[ωB97X-D3(BJ)] gaseous GaMe2(OH2), name: aquadimethylgallium: Ga-C distance (center to ligand) = 1.999 Å, Ga-O distance = 2.413 Å, C-Ga-C angle = 119 degrees, smallest C-Ga-O angle = 92 degrees, largest C-Ga-O angle = 95 degrees
[PBE0-D3(BJ)] gaseous [GaEtCl2]2: Ga-C distance (centre to ligand) = 1.943 Å, shortest Ga-Cl distance (centre to ligand) = 2.138 Å, longest Ga-Cl distance (centre to ligand) = 2.354 Å, intrinsic atomic orbital charge on the central Ga = 0.76 e, Bader charge on the central Ga = 1.49 e, distance between the two central atoms = 3.319 Å
[ωB97X-D3(BJ)] gaseous Ga(CH2SiMe3)Cl2⁻, doublet, anion of: dichloro(trimethylsilylmethyl)gallium: Ga-C distance (center to ligand) = 2.016 Å, shortest Ga-Cl distance (center to ligand) = 2.284 Å, longest Ga-Cl distance (center to ligand) = 2.289 Å, smallest C-Ga-Cl angle = 106 degrees, largest C-Ga-Cl angle = 110 degrees, Cl-Ga-Cl angle = 105 degrees
[ωB97X-D3(BJ)] gaseous GaMe2(SH)⁺, doublet, cation of: dimethyl(sulfanyl)gallium: Ga-C distance (center to ligand) = 1.927 Å, Ga-S distance = 2.509 Å, C-Ga-C angle = 154 degrees, C-Ga-S angle = 103 degrees
[ωB97X-D3(BJ)] gaseous GaMe(NH2)2⁻, doublet, anion of: diamido(methyl)gallium (remark: the ion is at best metastable): Ga-C distance = 2.013 Å, Ga-N distance (center to ligand) = 1.922 Å, smallest C-Ga-N angle = 112 degrees, largest C-Ga-N angle = 113 degrees, N-Ga-N angle = 109 degrees
[ωB97X-D3(BJ)] prereaction complex for gas-phase formation of Ga(NH2NH)(C2H5)2 and C2H6 from Ga(C2H5)3 and N2H4 by protonolysis, singlet state: Ga-C distance (bond that the reaction breaks) = 2.00 Å, Ga-C Mayer bond order (bond that the reaction breaks) = 0.98, H-N distance (bond that the reaction breaks) = 1.01 Å, H-N Mayer bond order (bond that the reaction breaks) = 0.99, Ga-N distance (bond that the reaction forms) = 2.18 Å, Ga-N Mayer bond order (bond that the reaction forms) = 0.39
[PBE0-D3(BJ)] gaseous GaCp: Ga-C distance (centre to ligand) = 2.418 Å, intrinsic atomic orbital charge on the central Ga = 0.26 e, Bader charge on the central Ga = 0.50 e
[ωB97X-D3(BJ)] gaseous GaEtCl⁺, singlet, cation of: chloro(ethyl)gallium: Ga-C distance (center to ligand) = 1.929 Å, Ga-Cl distance = 2.039 Å, C-Ga-Cl angle = 179 degrees
[ωB97X-D3(BJ)] gaseous GaMe3(NHMe2), name: (dimethylamine)trimethylgallium: Ga-C distance (center to ligand) = 1.996 Å, Ga-N distance = 2.160 Å, smallest C-Ga-C angle = 116 degrees, largest C-Ga-C angle = 118 degrees, smallest C-Ga-N angle = 99 degrees, largest C-Ga-N angle = 101 degrees
[ωB97X-D3(BJ)] transition state for the gas-phase silylation reaction Ga(CH3)3 + Si2H6 → Ga(SiH3)(CH3)2 + SiH3CH3, singlet-state reaction: Ga-C distance (breaking bond) = 2.17 Å, Ga-C Mayer bond order (breaking bond) = 0.49, Si-Si distance (breaking bond) = 2.67 Å, Si-Si Mayer bond order (breaking bond) = 0.52, Ga-Si distance (forming bond) = 2.48 Å, Ga-Si Mayer bond order (forming bond) = 0.48
[ωB97X-D3(BJ)] gaseous GaMeCl⁻, singlet, anion of: chloro(methyl)gallium: Ga-C distance = 2.075 Å, Ga-Cl distance = 2.405 Å, C-Ga-Cl angle = 93 degrees
[ωB97X-D3(BJ)] gaseous GaMe(SMe), name: (methanethiolato)(methyl)gallium: Ga-C distance (center to ligand) = 1.989 Å, Ga-S distance = 2.210 Å, C-Ga-S angle = 116 degrees
[ωB97X-D3(BJ)] gaseous GaMeI2⁻, doublet, anion of: diiodo(methyl)gallium: Ga-C distance = 2.011 Å, Ga-I distance (center to ligand) = 2.633 Å, smallest C-Ga-I angle = 106 degrees, largest C-Ga-I angle = 107 degrees, I-Ga-I angle = 107 degrees
[ωB97X-D3(BJ)] gaseous GaMe(PH3)⁺, doublet, cation of: methyl(phosphine)gallium: Ga-C distance = 1.974 Å, Ga-P distance = 2.538 Å, C-Ga-P angle = 112 degrees
[PBE0-D3(BJ)] gaseous [GaMe2(OtBu)]2: Ga-C distance (centre to ligand) = 1.961 Å, Ga-O distance (centre to ligand) = 1.954 Å, intrinsic atomic orbital charge on the central Ga = 0.95 e, Bader charge on the central Ga = 1.56 e, distance between the two central atoms = 3.013 Å
[PBE0-D3(BJ)] gaseous Ga(CH2SiMe3)Cl2: Ga-C distance (centre to ligand) = 1.921 Å, Ga-Cl distance (centre to ligand) = 2.133 Å, intrinsic atomic orbital charge on the central Ga = 0.84 e, Bader charge on the central Ga = 1.48 e
[ωB97X-D3(BJ)] homogeneous gas reaction in which Ga(CH3)3 and SiH(CH3)3 swap ligands to yield GaH(CH3)2 and Si(CH3)4: Ga-C distance (reacting bond in the first reactant) = 1.97 Å, Ga-C Mayer bond order (reacting bond in the first reactant) = 1.03, Hirshfeld charge on the Ga in the first reactant = 0.52 e, Si-H distance (reacting bond in the second reactant) = 1.49 Å, Si-H Mayer bond order (reacting bond in the second reactant) = 0.94, Hirshfeld charge on the Si in the second reactant = 0.36 e
[PBE0-D3(BJ)] gaseous GaMe2(acac), acac: acetylacetonato: Ga-C distance (centre to ligand) = 1.951 Å, Ga-O distance (centre to ligand) = 1.956 Å, intrinsic atomic orbital charge on the central Ga = 1.02 e, Bader charge on the central Ga = 1.56 e
[ωB97X-D3(BJ)] gaseous Ga(CH2SiMe3)Cl2⁺, doublet, cation of: dichloro(trimethylsilylmethyl)gallium: Ga-C distance (center to ligand) = 2.156 Å, Ga-Cl distance (center to ligand) = 2.088 Å, smallest C-Ga-Cl angle = 107 degrees, largest C-Ga-Cl angle = 108 degrees, Cl-Ga-Cl angle = 134 degrees
[ωB97X-D3(BJ)] gaseous GaMe3(NH3), name: amminetrimethylgallium: Ga-C distance (center to ligand) = 1.992 Å, Ga-N distance = 2.188 Å, C-Ga-C angle = 118 degrees, C-Ga-N angle = 98 degrees
[ωB97X-D3(BJ)] gaseous GaMe2(NEtMe), name: (ethylmethylamido)dimethylgallium: Ga-C distance (center to ligand) = 1.966 Å, Ga-N distance = 1.831 Å, C-Ga-C angle = 127 degrees, smallest C-Ga-N angle = 116 degrees, largest C-Ga-N angle = 117 degrees
[ωB97X-D3(BJ)] protonolysis reaction Ga(CH3)3(g) + CH3OH(g) → Ga(CH3O)(CH3)2(g) + CH4(g): Ga-C distance (reacting bond in the first reactant) = 1.97 Å, Ga-C Mayer bond order (reacting bond in the first reactant) = 1.03, Hirshfeld charge on the Ga in the first reactant = 0.52 e, H-O distance (reacting bond in the second reactant) = 0.96 Å, H-O Mayer bond order (reacting bond in the second reactant) = 0.98
[ωB97X-D3(BJ)] gaseous GaMe(SiMe3), name: methyl(trimethylsilyl)gallium: Ga-C distance (center to ligand) = 1.991 Å, Ga-Si distance = 2.432 Å, C-Ga-Si angle = 122 degrees